Calculated properties

| Crystal | Case | Method | Remark | Result |
|---|---|---|---|---|
| gas-phase reaction CrBr3⁻ → CrBr2 + Br⁻ | - | ωB97M-V//ωB97X-D3(BJ) | not checked against measurements | fragmentation energy at 0 K 2.88 eV |
| gas-phase dissociation InMe(OMe) → InMe + OCH3 | - | B2GP-PLYP-D3(BJ)//ωB97X-D3(BJ) | not checked against measurements | bond strength (BDE, 0 K) 1.85 eV |
| wurtzite-phase AlN(0001) capacitor with RuO2-terminated SrRuO3(001) top and bottom electrodes shorted together | 8 cation planes thick, cubic perovskite SrRuO3 strained to fit the film, single domain | LDA on r2SCAN+rVV10 geometries | not checked against measurements; an electrode reconstructed; an interface reacted; sensitive to spin | normal component of the electric field within the film (negative if directed against the polarisation) -4.5 MV/cm |
| reaction Rh(C2H4)2(Cp)* → Rh(cyclo[CCHCHCHCH])(C2H4)2* + H* on Rh(111) precovered with 3.8 NH per nm² | lateral cell area: 1.57 nm² | RPBE//rev-vdW-DF2 | - | transition-state destabilisation relative to the clean surface, both energies referenced to the gas (positive = less stable) 0.47 eV |
| zinc blende AlN with Zn on 4.17% of the cation sites and Si on 4.17% of the cation sites | stress-free, one quasi-random Al44Zn2Si2N48 cell | r2SCAN+rVV10 | not checked against measurements | a lattice parameter 4.365 angstrom |
| gaseous [GaBr3]2 | name: gallium tribromide dimer | ωB97M-V//ωB97X-D3(BJ) | not checked against measurements | IP_ad 9.56 eV; EA (vertical) 0.92 eV; adiabatic electron affinity including structural rearrangement of the anion 2.42 eV; vertical photodetachment energy of the anion in its rearranged form 4.76 eV |
| aqueous cleavage of the Hf-O bond of Hf(OH)3-OTi(OH)3 (a cluster model of doped or mixed HfO2) by HF2⁻ | microsolvated by 3 extra waters, 1 mol/L etchant, metal binds the entering ligand first | r2SCAN-D4/SMD//B3LYP-D4 | this method missed its lab check; includes the metal's uptake of water; the metal may hold too few waters; forms with a further bridge, which can be much lower, were left out | G(reactant complex) − G(separated reactants) at 25 °C -33.2 kJ mol⁻¹; G_rel of the 1st intermediate (intact bond, new metal-bound group other than H2O, T = 25 °C, referenced to separated reactants) -92.8 kJ mol⁻¹; Gibbs free energy of TS2 (Hf–F bond formation) relative to the separated reactants at 25 °C -58.5 kJ mol⁻¹; relative Gibbs energy ΔG of INT2 (bond uncleaved, incoming non-water group bound to the metal, 25 °C, separated reactants as zero) -124.5 kJ mol⁻¹; free energy at 25 °C of the third activated complex (3 hydrogen transfers) with the separated reactants taken as zero -71.8 kJ mol⁻¹; Gibbs free energy of the third intermediate (bond intact, new non-water ligand on the metal) relative to the separated reactants at 25 °C -99.8 kJ mol⁻¹ |
| Mo(NH)Br2* → Mo(HBr)NBr* on the Mo/N-terminated β-Mo2N(001) surface | - | rev-vdW-DF2 | this method puts whole depositions too far uphill | reaction energy with each species adsorbed separately 1.75 eV |
| entrance-channel complex of the gas-phase RhCl3 + BH3 → RhHCl2 + BH2Cl exchange reaction | multiplicity = 1 | ωB97X-D3(BJ) | - | B–Cl distance (bond formed in the reaction) 3.41 angstrom; Mayer bond order (MBO) of the B–Cl bond created during the reaction 0.00 |
| the gas-phase reaction HfCpCl3 + Si(CH3)(OSiH3)3 → Hf(CH3)CpCl2 + SiCl(OSiH3)3 | second reactant: a molecular model of a methyl; surface modeled: a low-k organosilicate | transition-state theory with Eckart tunneling on PBE0-D3(BJ)//ωB97X-D3(BJ) | not checked against measurements; another of the model's groups binds in the highest saddle, which may lie too low | decadic logarithm of the reaction rate constant in cm³ per molecule per second at 100 °C in the high-pressure limit -41.0; decadic logarithm of the reaction rate constant in cm³ per molecule per second at 200 °C in the high-pressure limit -36.2; decadic logarithm of the reaction rate constant in cm³ per molecule per second at 300 °C in the high-pressure limit -33.0; decadic logarithm of the reaction rate constant in cm³ per molecule per second at 400 °C in the high-pressure limit -30.7 |
| amorphous HfO2 with 6.7 OH per nm² | tetrakis(ethylmethylamido)hafnium adsorbed on a full inhibitor layer of bis(dimethylamino)dimethylsilane (bound by SiMe2(NMe2)2 + H* → SiC4H12N* + C2H7N; 1.7 per nm²), less one molecule per cell,, 1.19 nm² cell | transition-state theory on r2SCAN+rVV10 | not checked against measurements; crowded by its periodic images; one patch of a glass that a learned potential made; with estimated vibrations | activation energy for molecular desorption from the Arrhenius equation at 250 °C 1.39 eV; log10 of the frequency factor for molecular desorption in s⁻¹ at 250 °C 20.4; log10 of the rate coefficient for molecular desorption in s⁻¹ at 150 °C 3.8; log10 of the rate coefficient for molecular desorption in s⁻¹ at 250 °C 7.0; log10 of the rate coefficient for molecular desorption in s⁻¹ at 350 °C 9.2 |
| bare (110) face of tungsten | reaction Hf(OtBu)4 → Hf(OtBu)3* + OtBu* (Hf(OtBu)4 = tetrakis(tert-butoxo)hafnium) at a full inhibitor layer of (dimethylamino)trimethylsilane (bound by SiMe3(NMe2) → SiC5H14N* + ½ H2; 2.0 per nm²), slab cell with a surface area of 1.48 nm² | r2SCAN+rVV10 | not checked against measurements; from a constrained structure, not a true saddle; the inhibitors move aside, over an unknown barrier | ETS relative to the separated reactants 3.07 eV; reaction barrier from the adsorbed state 3.85 eV; transition-state energy difference between the inhibited and uninhibited surfaces (inhibited − uninhibited, each at its best site) 5.98 eV |
| hydrogenated amorphous silicon carbide (SiC:H) with 42% H (modelled as Si40C44H60) | reaction Si-H + HF → Si-F + H2 of one molecule with one Si-H bond, at one 1.49 Å bond picked for a low transition state, with the attacked Si bonded to H at 1.49, C at 1.85, C at 1.93 and C at 1.97 Å, and the leaving H to 1 Si | r2SCAN+rVV10 | not checked against measurements; the glass is a bond-switching model | energy of the unreacted molecule adjacent to the bond vs. the isolated molecule and guest-free glass -0.37 eV |
| a-InGaZnO4 (6.9 OH/nm²) | O atom (in AlClHO; bonded to H and Al, and to Zn of the surface) of the adsorbed product of the step O-AlMeCl* + H2O → O-AlCl(OH)* + CH4 (earlier: AlMe2Cl monomer binds at O-H and loses Me as CH4), 0.86 nm⁻² coverage | r2SCAN ΔSCF on r2SCAN+rVV10 geometries | not checked against measurements; one small patch, and a learned potential made the glass; the surface is metastable, as it has a lower form; the product may have lower forms | O 1s chemical shift referenced to the oxygen atom bonded to 2 H in the free H2O molecule -2.71 eV; initial-state component of the O 1s binding energy shift with respect to O coordinated by 2 H atoms in gaseous H2O -0.04 eV; final-state effect on the O 1s core-electron binding energy shift from O bonded to 2 H in gaseous H2O -2.67 eV |
| fcc Cu Σ5 (310)[001] symmetric tilt grain boundary with Ru segregant | taking the place of copper atoms, 2.47 solute atoms per square nanometre | DFT-r2SCAN | - | nearest-neighbour Ru–Cu spacing (minimum) 2.62 angstrom; Ru solute Bader net charge -0.04 e; increase in normal expansion over the pure, solute-free grain boundary 0.02 angstrom |
| a free-standing (110) film of 4 cation layers cut from rutile (P42/mnm) SnO2 | bare | r2SCAN+rVV10 | not checked against measurements | effective coordination number in cation layer 1 from the surface, averaged over both faces 5.3; effective coordination number in cation layer 2 from the surface, averaged over both faces 6.0 |